{"compound": "clean rutile TiO2(110)", "system": "surface Ti atom (bonded to 5 O, and to Cl of the adsorbate; 1.0 Å below the adsorbate-free surface's top heavy atom) beside reacted SiMe3Cl (split into C3H9Si (on O) and Cl (on Ti)), 0.87 nm⁻² coverage", "method": "PBEsol ΔSCF on r2SCAN+rVV10 geometries", "remark": "its lab check passed, but had no case like this; other products may be lower; less sure, as electrons probably drifted into a level that the hole pulls down; less sure for a transition metal in a compound", "Ti 2p3/2 binding energy shift relative to the substrate peak [eV]": 0.19}
{"compound": "bare C54-TiSi2(001)", "system": "surface Ti atom (bonded to 6 Si, and to O of the adsorbate; 0.1 Å below the adsorbate-free surface's top heavy atom) beside reacted Mo(CO)6 (split into C6MoO5 (on Si and Ti) and O (on Si and Ti)), coverage 0.64 per nm²", "method": "PBEsol ΔSCF on r2SCAN+rVV10 geometries", "remark": "its lab check passed, but had no case like this; the thin slab distorts; the surface is metastable, as it has a lower form; other products may be lower", "Ti 2p3/2 binding energy shift relative to the substrate peak [eV]": 0.42}
{"compound": "bare TiN(111), ending in Ti", "system": "surface Ti atom (bonded to 3 N, and to O of the adsorbate; level with the adsorbate-free surface's top heavy atom; one of 6 alike) beside reacted RuO4 (split into Ru (on Ti) and 4 × O (on Ti)), 1.08 nm⁻² coverage", "method": "RPBE ΔSCF on r2SCAN+rVV10 geometries", "remark": "its lab check passed, but had no case like this; other products may be lower", "Ti 2p3/2 binding energy shift relative to the substrate peak [eV]": -0.29}